optPBE-vdW gives the (110) surface of Ti3Pt5 (space group P4/mmm) (11.7 Å film) a N(E) within ~0.2 eV of E_F of 0.697 states/eV per atom.
HSE06 hybrid DFT predicts that a (1 0 1) slab of Ag4Sn (space group I4/m, #87) (thickness t = 10.6 Å) has a N(E) within ~0.2 eV of E_F of 0.236 states/eV per atom.
DFT (PBEsol) predicts that NiGaO3 (space group R-3, #148) has a N(E) within ~0.2 eV of E_F of 0.428 states/eV per atom, a spin polarization around the Fermi energy of 99.87 %, a G_Hill of 54.99 GPa, a Hill Young's modulus E_H of 152.4 GPa, a c11 of 331.9 GPa and a c12 of 211.7 GPa.
DFT (PBEsol) gives the (010) surface of V5Ru6Si (space group Cmmm) (19.0 Å film) a N(E) within ~0.2 eV of E_F of 1.024 states/eV per atom.
r2SCAN meta-GGA gives a (0001) slab of Ti2Pd2Sn (space group R-3m, #166) (thickness t = 4.7 Å) a N(E) within ~0.2 eV of E_F of 0.563 states/eV per atom, a spin polarization around the Fermi energy of 51.27 % and a maximum local spin moment of 0.622 μB.
vdW-DF-cx predicts that the (11-20) surface of Co2NiCu3 (space group P3m1) (3.7 Å film) has a N(E) within ~0.2 eV of E_F of 1.079 states/eV per atom, a spin polarization around the Fermi energy of -68.11 % and a maximum local spin moment of 1.910 μB.
HSE06 hybrid DFT predicts that the (101) surface of Co5CuGa4 (space group P4/mmm) (11.1 Å film) has a N(E) within ~0.2 eV of E_F of 0.224 states/eV per atom, a spin polarization around the Fermi energy of 0.86 % and a maximum local spin moment of 1.968 μB.
DFT (PBEsol) predicts that a freestanding sheet of NbPtS2Se2 (space group Pm, #6) (5L) has a N(E) within ~0.2 eV of E_F of 0.525 states/eV per atom.
DFT (PBEsol) predicts that a (1 1 0) slab of Pt2Ni3Al5 (space group P4/mmm, #123) (thickness t = 6.3 Å) has a N(E) within ~0.2 eV of E_F of 0.463 states/eV per atom.
r2SCAN+rVV10 predicts that a (11-20) slab of Ni3Ag3Sn2 (space group R-3m, #166) (thickness t = 6.5 Å) (remark: doubtful) has a N(E) within ~0.2 eV of E_F of 0.483 states/eV per atom.
DFT-LDA gives the (110) surface of Ti4Ta4W3 (space group C2/m) (8.9 Å film) a N(E) within ~0.2 eV of E_F of 1.299 states/eV per atom.
DFT (PBEsol) predicts that NbRu2Al (space group P4/mmm, #123) has a N(E) within ~0.2 eV of E_F of 0.315 states/eV per atom and an avg. Fermi velocity v_F of 4.525 10⁵ m/s.
r2SCAN+D4 predicts that a (1 0 0) slab of CuZn2Al (space group I4/mmm, #139) (thickness t = 7.5 Å) (remark: doubtful) has a N(E) within ~0.2 eV of E_F of 0.433 states/eV per atom.
HSE06 hybrid DFT predicts that a (0 1 0) slab of WPt5 (space group Cmmm, #65) (thickness t = 17.6 Å) has a N(E) within ~0.2 eV of E_F of 0.645 states/eV per atom.
MS0 predicts that a (010) film of Cu2SnS3 (about 11 Å thick (on the ordered crystal's own axes), with Te for the outermost S) has a N(E) within ~0.2 eV of E_F of 0.140 states/eV per atom.
DFT (PBEsol) predicts that a (1 1 0) slab of Ca2YAg (space group P4mm, #99) (thickness t = 10.3 Å) has a N(E) within ~0.2 eV of E_F of 1.198 states/eV per atom.
v2-sregTM gives a film, in (110) orientation, of Hf2NbGa (~7 Å thick, outermost Ga replaced by In) a N(E) within ~0.2 eV of E_F of 0.977 states/eV per atom.
DFT-LDA predicts that a (1 0 0) slab of ScNi2Al2 (space group P4/nmm, #129) (thickness t = 7.6 Å) has a N(E) within ~0.2 eV of E_F of 0.583 states/eV per atom.
DFT (PBEsol) gives a (11-20) slab of ordered ScAs0.5Sb0.5 (space group R-3m, #166) (thickness t = 5.9 Å) a N(E) within ~0.2 eV of E_F of 0.593 states/eV per atom.
DFT (PBEsol) predicts that a (1 1 0) slab of ZrAgZn2 (space group Fm-3m, #225) (thickness t = 6.8 Å) has a N(E) within ~0.2 eV of E_F of 0.639 states/eV per atom.
DFT (PBEsol) predicts that a (0 0 1) slab of BaRhIn2 (space group Cmcm, #63) (thickness t = 8.0 Å) has a N(E) within ~0.2 eV of E_F of 0.614 states/eV per atom.
HSE06 hybrid DFT predicts that Ti4AgZn (space group P4/mmm, #123) has a N(E) within ~0.2 eV of E_F of 0.431 states/eV per atom.
DFT (PBEsol) gives the (100) surface of YScGa (space group P4/nmm) (12.7 Å film) a N(E) within ~0.2 eV of E_F of 1.490 states/eV per atom.
r2SCAN meta-GGA predicts that the (101) surface of Co3Si (space group I4/mcm) (6.0 Å film) has a N(E) within ~0.2 eV of E_F of 0.727 states/eV per atom, a spin polarization around the Fermi energy of -40.61 % and a maximum local spin moment of 1.780 μB.
r2SCAN meta-GGA predicts that a film, in (10-10) orientation, of YZn2Ga (thickness ≈ 7 Å, indices referred to the ordered cell, La substituted for the outermost Y) has a N(E) within ~0.2 eV of E_F of 0.507 states/eV per atom.
r2SCAN+SOC gives a (1 1 0) slab of Ta5Mo4 (space group I4/mmm, #139) (thickness t = 20.4 Å) a N(E) within ~0.2 eV of E_F of 0.724 states/eV per atom.
DFT (PBEsol) gives the (101) surface of TaW4Mo5 (space group P4/mmm) (9.3 Å film) (remark: doubtful) a N(E) within ~0.2 eV of E_F of 0.788 states/eV per atom.
r2SCAN meta-GGA predicts that a (1 0 1) slab of Hf8Al (space group I4/mmm, #139) (thickness t = 7.8 Å) has a N(E) within ~0.2 eV of E_F of 1.157 states/eV per atom.
HSE06 hybrid DFT gives a (1 1 0) slab of Ir2PdGa3 (space group P4/mmm, #123) (thickness t = 6.2 Å) a N(E) within ~0.2 eV of E_F of 0.391 states/eV per atom.
HSE06 hybrid DFT predicts that a (10-10) slab of Zr2In (space group P63/mmc, #194) (thickness t = 8.7 Å) has a N(E) within ~0.2 eV of E_F of 1.101 states/eV per atom.
r2SCAN+D3(BJ) predicts that the (001) surface of Sc6Ru5Sn (space group Immm) (20.3 Å film) has a N(E) within ~0.2 eV of E_F of 0.621 states/eV per atom.
vdW-DF3-opt1 predicts that the (10-10) surface of LaAg3In2 (space group P63/mmc) (4.1 Å film) has a N(E) within ~0.2 eV of E_F of 0.841 states/eV per atom.